Computed values

Task: estimate the PET-OMat-S (machine-learned potential) result for rhombohedral BeMn3Se4 in R3m (remark: not the ground state).
Answer: average volume per atom 23.7 Å^3/atom